hafnon (HfO4Si), H–Y defect pair (H_i–Y_Hf), in its lowest form at each charge / HSE06 hybrid DFT (remark: not checked against measurements) / hydrostatic strain-induced shift in formation energy for charge state q = 0 at ΔV/V = -1.5% 210 meV / hydrostatic strain-induced shift in formation energy for charge state q = 0 at ΔV/V = +1.5% -208 meV / formation energy at -2% (001) biaxial strain relative to the unstrained crystal, q = 0 390 meV / formation energy at +2% (001) biaxial strain relative to the unstrained crystal, q = 0 -349 meV / ΔE_form (-1% strain, uniaxial stress ∥ [100], q = 0, most stable orientation) 67 meV / ΔE_form (+1% strain, uniaxial stress ∥ [100], q = 0, most stable orientation) -110 meV
O vacancy near the interface of HfO2/SiO2 on Si(001) (model 2), 3.7 Å into the amorphous HfO2 from interface 3, the second interface of SiO2 with HfO2, at a site bonded to 3 Hf / HSE06 hybrid DFT (remark: one site in one model) / total spin moment in charge state 0 0.00 μB / d_min(Hf–Hf) across the vacancy, q = 0 3.28 Å
diamond cubic Si in Fd-3m, Sn on Si's site next to interstitial Co, charge +1, spin 1, about C2v symmetry, nucleus: Si with 4 Si at 2.35 to 2.39 Å and 1 Co at 2.76 Å, 2.76 Å from the atom with the most spin, mean of 4 alike / HSE06 hybrid DFT (remark: the isotropic part lacks core polarization) / smallest-magnitude principal value of the ²⁹Si hyperfine tensor -6.43 MHz / ²⁹Si hyperfine parameter A_2 (principal values ordered by magnitude) -7.62 MHz / ²⁹Si principal hyperfine coupling constant of largest magnitude -9.28 MHz
monoclinic ZrO2 in P21/c, C on O's site next to Sc on Zr's site, charge +1, spin 1, on the O site with 3 Zr at a mean 2.09 Å, about C1 symmetry, nucleus: Zr with 6 O at 2.04 to 2.33 Å and 1 C at 2.46 Å, 2.46 Å from the atom with the most spin / PBEsol on HSE06 geometries (remark: the isotropic part is numerically unsure by about 3 MHz; the isotropic part lacks core polarization) / isotropic component of the ⁹¹Zr hyperfine tensor -26.2 MHz
NbSi2 in P6222, Cu migration by the vacancy mechanism, on Nb's site, paired with a vacancy of Nb / r2SCAN meta-GGA / net atomic charge of Cu from Bader analysis, lowest-energy state 0.05 e / μ(Cu) in the lowest-energy state 0 μB / defect-induced volume change upon relaxation, lowest-energy state -6.5 Å3 / nearest copper-silicon separation in the lowest-energy state 2.51 Å / nearest copper-niobium separation in the lowest-energy state 3.03 Å
amorphous In-Zn oxide (In:Zn = 1:3), Zn atom (with a share of the trapped electrons; neighbours O at 1.95 and 1.96 Å; nearest metal In at 2.72 Å; 1.53 Å from the defect) at an O vacancy with one H 3.5 Å away (charge -1; as H on metal; the missing O was bonded to 1 In and 3 Zn; the metals nearest to the vacant site are Zn at 1.5 Å, Zn at 2.0 Å, Zn at 2.1 Å, In at 2.1 Å and In at 3.5 Å) / LAK ΔSCF on r2SCAN geometries (remark: not checked against measurements; a learned potential made the glass; it may ionize in a larger cell; metals trap two of the electrons, and in HSE06 such forms are almost never as stable as charge +1; without the cell's charged background, about 0.2 eV higher per unit of positive charge) / core-electron binding energy shift ΔCEBE of Zn 2p from the Zn mean in the defect-free film 0.19 eV
CO adsorbed on bare Nb(110), coverage 0.81 per nm², intact / vdW-DF2 (remark: the same calculation in r2SCAN+rVV10 missed its lab check) / E_slab+ads − E_slab − E_ads,free -1.95 eV
clean (001) surface of Si0.75Ge0.25, 2×1-reconstructed, band of the symmetric P-H stretch of PH2 bonded to Si (one mode per cell) at the reacting site after the step PH3(g) → PH2* + H* (at the two atoms of one dimer (bare Si and bare Si)), 2.4 nm² cell / rev-vdW-DF2 (remark: not checked against measurements; the product may have lower forms) / out-of-plane IR intensity per cell 0.3 km/mol